Simulation summary

* NH3 on Ru(10-15) with 1.2 DMBD nm⁻² preadsorbed, 1.69 nm² cell, dmbd: 2,3-dimethylbutadiene: optB88-vdW//rev-vdW-DF2 (remark: the same calculation in rev-vdW-DF2 missed its lab check on clean surfaces) adsorption energy (negative values indicate binding) -1.20 eV
* a Ge vacancy near the interface of pseudomorphic Si0.5Ge0.5 on Si(001), 2.1 Å into the Si0.5Ge0.5 from interface 1, at a site bonded to 4 Si: TASK (remark: one site in one model; a nearby site is lower; a lower state of another sort isn't counted; not converged with the cell's size; the same calculation in HSE06 missed its lab check) effective correlation energy U_eff at charge state -1 -0.09 eV
* tetragonal TaTiN2 (No. 141), point defect Si(N), atomically ordered alloy: optB86b-vdW on r²SCAN geometries (remark: not checked against measurements) solution energy of Si relative to bulk Si and N2 6.22 eV
* bare (111)-oriented silver surface, O atom (in ClMoO2; bonded to Mo, and to Ag of the surface) of the adsorbed product of the step MoO2Cl2 → MoO2Cl* + Cl*, coverage = 0.87/nm2: RPBE ΔSCF on r²SCAN+rVV10 geometries (remark: not checked against measurements; the product may have lower forms) O 1s BE shift (after adding the work function of the surface without adsorbates, reference: O attached to Mo in MoO2Cl2 vapor) -3.99 eV
* BP (F-43m) with C on 6.25% of the B sites (2.7×10²¹ cm⁻³), periodic array of neutral dopants, at the undoped r2SCAN lattice, no spin-orbit coupling: r2SCAN meta-GGA (remark: not checked against measurements) dopant-induced shift of the lowest CBM sublevel -0.216 eV, spectral weight of the lowest CBM-derived level 90 %, energy of the second-lowest split conduction-band-edge level in the doped crystal relative to the undoped edge 0.635 eV, unfolded spectral weight of the second-lowest component of the split conduction band minimum 8 %
* baddeleyite-type HfO2, point defect Br(O), charge +2, spin 1/2, on the O site with 3 Hf at a mean 2.08 Å, about C1 symmetry, nucleus: O with 3 Hf at 2.09 to 2.16 Å, 4.42 Å from the atom with the most spin: DD-PBE0 on HSE06 geometries (remark: this charge is never the stable one) isotropic ¹⁷O HFCC -4.60 MHz, electron–nuclear dipolar coupling constant T for ¹⁷O (A∥ = A_iso + 2T) -4.46 MHz, ¹⁷O quadrupole coupling constant -1.51 MHz, Voronoi spin population of the atom 0.026 electrons
* HfZrO4 (Pc), Rh on Hf's site, net spin 1 μB at charge -4 and 0 μB at charge -5, in a metastable form at charge -5: HSE06 hybrid DFT (remark: it has rearranged away from the named sites; one charge is never the lowest (negative U)) (−4/−5) thermodynamic transition level above the valence band edge 5.09 eV, (−4/−5) thermodynamic transition level below the conduction band edge 0.53 eV
* wurtzite GaN, (P(N) + Be(i)) complex, charge +1, spin 1/2, about Cs symmetry, nucleus: Ga with 3 N at 1.92 Å and 1 P at 2.24 Å, 4.3 Å from the atom with the most spin: r²SCAN on HSE06 geometries (remark: this charge is never the stable one; the isotropic part lacks core polarization; in a test radical the isotropic part was over 25% off the all-electron value) ⁶⁹Ga isotropic hyperfine coupling 201 MHz, dipolar hyperfine coupling T(⁶⁹Ga) (A∥ = A_iso + 2T) 7.33 MHz
* reconstructed C54 TiSi2(001) slab with 23.0 O per nm² adsorbed, reaction 1/2 O2(g) → O(surface), cell area 1.57 nm²: RPBE//r²SCAN+rVV10 (remark: not checked against measurements; a rebuilt layer, which a real surface needn't reach) mean differential reaction energy over the range from zero to this coverage -3.68 eV, mean energy of reaction for raising the coverage from 15.3 per nm² to this value -3.78 eV
* interstitial Nb in amorphous TiB2, initially placed in the largest voids and relaxed, averaged over sites: r2SCAN meta-GGA (remark: a learned potential made the glass) q_Bader(Nb) at the lowest-barrier saddle point 0.88 e, Bader volume of Nb at the saddle point of the lowest-barrier hop 15.6 Å3, magnetic moment of Nb at the saddle point of the lowest-barrier hop 0 μB, nearest-neighbor distance of Nb at the saddle point of the lowest-barrier hop 2.23 angstrom
* Rh(EtCp)(chd) adsorbed on Rh(111) precovered with 7.6 O per nm², 1.57 nm² cell, chd: 1,3-cyclohexadiene: rev-vdW-DF2 (remark: the layer rearranges into a lower form than its reference; includes a transfer of charge that depends on the cell, and is probably overstated; the layer has a lower arrangement that the search missed; the search may have missed a lower arrangement of the layer) net atoms-in-molecules (AIM) charge of the adsorbate 0.59 e, adsorption-induced work function shift Δφ -1.72 eV, top harmonic vibrational frequency of the adsorbed species 3154 cm⁻¹
* the reaction SiH2F2* → SiHF2* + H* on Si/Ti-terminated Ti5Si3(0001): optB88-vdW//rev-vdW-DF2 (remark: the same calculation in rev-vdW-DF2 missed its lab check; the program warned about an electronic state) activation energy from the adsorbed reactant 0.77 eV, transition-state level on the energy profile, with the gas-phase reactant as zero -1.50 eV
* aq. reaction producing GeH(OH)2(ONH2) + SiH4 from NH2OH + GeH(OH)2(SiH3), pure water as a continuum only, non-dissociated solutes at 1 mol/L: DLPNO-CCSD(T)/CBS//B3LYP-D4 plus ωB97M-V/SMD solvation (remark: checked against only a few measurements) reaction Gibbs energy Δ_rG at 25 °C -27.5 kJ mol⁻¹
* an O vacancy with added 2 H near the interface of amorphous ZrO2 on amorphous SiO2, 0.3 Å into the amorphous ZrO2 from interface 1: HISS (remark: one site in one model; the glass itself may hold the carrier; the same calculation in HSE06 missed its lab check) thermodynamic charge-state transition energy (0/-2) measured from the valence band top of amorphous ZrO2 5.16 eV
* Se_N substitutional at an N dangling-bond site with two Ga and one Al neighbour, near a Si3N4/polar-face Al0.25Ga0.75N interface, 1.1 Å from the Si3N4/N-face Al0.25Ga0.75N(000-1) interface (interface 2), on the Al0.25Ga0.75N side: r2SCAN meta-GGA (remark: one site in one model; one charge is only metastable; the carrier is trapped on other atoms nearby; the same calculation in HSE06 missed its lab check) -1/-2 trap level above the Al0.25Ga0.75N valence band edge 3.13 eV
* Pd on Ti's site in amorphous Ti42C17N41, mean over sites: RPBE on r²SCAN geometries (remark: not checked against measurements; a learned potential made the glass; some hops differ from the host atom's; only 1 site gave a value; sites were chosen for an easy hop of the host's atom) binding energy with an adjacent titanium vacancy, positive when binding is favorable 0.70 eV
* wurtzite CdSe (P6₃mc) containing 1.1×10²¹ cm⁻³ of Ga on the Cd site (6.25% substitution), non-SOC calculation, ordered array of charge-neutral dopants, undoped r2SCAN+rVV10 cell parameters: r2SCAN meta-GGA (remark: not checked against measurements) dopant-induced shift of the lowest CBM sublevel -0.288 eV, spectral weight of the lowest CBM-derived level 84 %, energy of the second-lowest split conduction-band-edge level in the doped crystal relative to the undoped edge 0.812 eV, unfolded spectral weight of the second-lowest component of the split conduction band minimum 14 %
* amorphous In-Zn oxide (In:Zn = 2:1), O atom (bonded to 2 In and 1 Zn; to 2 In and 2 Zn without the defect; 1.69 Å from the defect) at interstitial H (charge +1; as a hydroxyl; nearest metals Zn at 2.5 Å, In at 2.6 Å, In at 2.7 Å, In at 3.1 Å and Zn at 3.1 Å): HSE06 on r²SCAN geometries (remark: such values missed their lab check; a learned potential made the glass; includes a lasting rearrangement of the glass) oxygen-17 quadrupolar coupling C_Q -3.28 MHz
* SiBr(CH3)3(a) → SiBr(CH3)2(a) + CH3(a) on the tungsten (110) surface: optB88-vdW//rev-vdW-DF2 (remark: not checked against measurements) ΔE_rxn (species adsorbed separately) 1.02 eV
* additional O atom in a-VN, begun with parallel moments, in one cell, at the highest saddle of the easiest endless path, with nearby atoms V 1.85, V 1.94, V 1.98, V 2.13, V 2.17 Å away: DFT (PBEsol) (remark: a learned potential made the glass) lowest of three O normal-mode frequencies (imaginary), host fixed 62 cm⁻¹, rigid-host ν_vib(O) for the middle of the three modes 598 cm⁻¹, ω_max of the three O vibrational modes in the frozen-host approximation 718 cm⁻¹
* interstitial H near the SiO2/Si(110) interface, d = 4.4 Å from interface 1 into a-SiO2, bonding: 1 O (q = +1), 1 Si (q = -1): HSE06 hybrid DFT (remark: one site in one model; one charge is only metastable; its depth differs with its charge; this method missed its lab check; includes rebonding) offset ΔQ of the potential energy minima in the configuration coordinate diagram, +1/0 6.3 amu^½ Å
* amorphous In-Ga-Zn-O (In:Ga:Zn = 10:1:1), O atom (neighbours In at 2.05 Å (which has 5 O), In at 2.09 Å (6 O), In at 2.10 Å (4 O); 2.18 Å from the defect) at an O vacancy (charge +2; the missing O was bonded to 4 In; nearest metals In at 2.2 Å, In at 2.4 Å, In at 2.7 Å, In at 2.8 Å and In at 3.5 Å), 1 eV broadening, energies calibrated against the measured ZnO peak: LAK with a full core hole on r²SCAN geometries (remark: such values missed their lab check; a learned potential made the glass) rising-edge energy at 0.25 Mb in the O K-edge absorption spectrum 530.69 eV, intensity-weighted mean energy of the O K-edge absorption (528–548 eV) 538.71 eV, position of the 1st of 5 absorption peaks at the O K edge 531.7 eV, O K-edge XAS peak position (peak 2 of 5) 536.4 eV, E_peak (O K-edge absorption, peak 3 of 5) 538.6 eV, E_peak (O K-edge XAS, peak 4 of 5) 543.5 eV
* amorphous In-Ga-Zn-O (In:Ga:Zn = 2:1:3), Zn atom (neighbours O at 1.92, 2.09 and 2.13 Å; H at 1.54 Å; nearest metal Zn at 3.04 Å; 1.54 Å from the defect) at an O vacancy with one H 3.6 Å away (charge -1; as H on metal; the missing O was bonded to 1 In, 2 Ga and 1 Zn; the metals nearest to the vacant site are Ga at 1.3 Å, In at 1.7 Å, Zn at 2.7 Å, Ga at 3.1 Å and Zn at 3.3 Å): r2SCAN meta-GGA (remark: such values missed their lab check; a learned potential made the glass; metals trap two of the electrons, and in HSE06 such forms are almost never as stable as charge +1) electric quadrupole interaction constant C_Q(⁶⁷Zn) -37.9 MHz, electric field gradient asymmetry parameter 0.31
* low-cristobalite SiO2 (101) facet terminated by single silanols at 4.9/nm², C atom (in C9H21O3Ti; bonded to H, O and 2 C; one of 3 alike) of the adsorbed product of the step O-SiMe3* + Ti(OiPr)4 → O-Ti(OiPr)3* + SiMe3(OiPr) (earlier: SiMe3(NMe2) binds at O-H and loses NMe2 as HNMe2), coverage = 0.61/nm2: r²SCAN on r²SCAN+rVV10 geometries (remark: the product may have lower forms) ground-state Bader charge of C 0.52 e, QTAIM charge of C in the presence of the core hole, including the hole's charge -0.55 e, gain in QTAIM electron population of the adsorbate due to the core hole (exaggerates the charge transfer) 0.10, difference between the highest and lowest initial-state C 1s shifts of like atoms 0.06 eV
* amorphous Ga-Zn-O with Ga:Zn = 1:1, Zn atom (neighbours O at 1.90, 1.99, 2.01 and 2.07 Å; nearest metal Zn at 2.81 Å; 4.48 Å from the defect) at an O vacancy holding one H (charge 0; as H on metal; the missing O was bonded to 2 Ga and 1 Zn; nearest metals Ga at 1.8 Å, Ga at 1.8 Å, Ga at 3.5 Å, Zn at 3.6 Å and Zn at 3.6 Å): LAK on r²SCAN geometries (remark: not checked against measurements; a learned potential made the glass; the isotropic part lacks core polarization; this form is never the stable one in HSE06) ⁶⁷Zn Fermi contact coupling constant 13.1 MHz, ⁶⁷Zn HFC tensor principal value of least magnitude 12.3 MHz, ⁶⁷Zn hyperfine principal value (intermediate in magnitude) 12.7 MHz, largest-magnitude principal value of the ⁶⁷Zn hyperfine tensor 14.3 MHz
* zircon-type HfSiO4, (B(Si) + Ti(Hf)) complex, charge 0, spin 1/2, about Cs symmetry, nucleus: Ti with 8 O at 1.98 to 2.28 Å, part of the defect, 2.03 Å from the atom with the most spin: PBEsol on HSE06 geometries (remark: transition-metal guests' couplings missed their lab check; a lower, rearranged state exists; much of the isotropic part may be the PAW potential's error; the orbital term is left out, and may be large) isotropic hyperfine parameter a for ⁴⁷Ti 2.15 MHz
* 6-layer MoS2 with AbA BcB AbA BcB CaC BcB stacking, stacking order: bottom → top, anions: uppercase: rev-vdW-DF2 with spin-orbit coupling (remark: not checked against measurements) contribution of layer 6 from the bottom to the valence band maximum 9 %, conduction-band minimum (CBM) located 0.56 of the way from Γ to K, measured from the upper-surface vacuum level -4.629 eV, share of the CBM partial charge density in layer 1 from the bottom 10 %, share of the CBM partial charge density in layer 2 from the bottom 22 %, share of the CBM partial charge density in layer 3 from the bottom 38 %, share of the CBM partial charge density in layer 4 from the bottom 21 %
* gas-phase oxidative-addition pathway from RhCl3 + Cl2 to RhCl5: ωB97M-V//ωB97X-D3(BJ) (remark: this method missed its lab check on activation energies; a ground state's spin is unsure; part of the path wasn't followed, so the barrier may be higher) activation enthalpy at 298 K relative to the separated reactants on the triplet surface 45.5 kJ mol⁻¹
* hexagonal NbSi2 (No. 180), point defect W(Si), rich limits from the elemental reference phases or the onset of spontaneous vacancy formation, neglecting secondary compound phases: r2SCAN meta-GGA (remark: not checked against measurements) solution energy of W under Nb-rich conditions, relative to bulk W 1.94 eV, solution energy of W under Si-rich conditions, relative to bulk W 2.74 eV
* amorphous Al2O3 on β-Ga2O3(-201), O vacancy (charge +2; 0.8 Å into the β-Ga2O3 from the interface; nearest its centre are O at 1.9 Å, Ga at 2.2 Å and Ga at 2.3 Å) in a stack: PBEsol on HSE06 geometries (remark: atoms' shifts narrowly missed their lab check; one small model of the interface; the glass has partly ordered; includes a wider rearrangement of the stack) initial-state contribution to the defect-induced O 1s binding-energy shift of an atom 1.9 Å from the defect's center 0.65 eV, initial-state contribution to the defect-induced Ga 2p binding-energy shift of an atom 2.2 Å from the defect's center 0.90 eV, initial-state contribution to the defect-induced Ga 2p binding-energy shift of an atom 2.3 Å from the defect's center 0.47 eV, initial-state contribution to the defect-induced Ga 2p binding-energy shift of an atom 2.4 Å from the defect's center 0.74 eV, initial-state contribution to the defect-induced O 1s binding-energy shift of an atom 2.6 Å from the defect's center 0.77 eV, defect-induced O 1s BE shift without final-state effects (one atom 2.8 Å from the defect center, lower signed value of the 2 site types there) 0.59 eV
* amorphous In-Ga oxide (In:Ga = 1:1), O atom (bonded to 3 In and 1 Ga at 1.85 to 2.49 Å), defect-free, quenched sample 5: HSE06 on r²SCAN geometries (remark: such values missed their lab check; a learned potential made the glass) oxygen-17 quadrupolar coupling C_Q 3.89 MHz
* C on O's site with added H near the interface of amorphous HfO2 on amorphous In2O3, 6.4 Å into the amorphous In2O3 from interface 1: HSE06 hybrid DFT (remark: one site in one model) net spin magnetic moment in charge state +5 0.00 μB